{"formula": "BiSbSi2Se6", "sg": "R3", "xc": "optB88-vdW", "exfoliation energy [meV/Å²]": 19.9}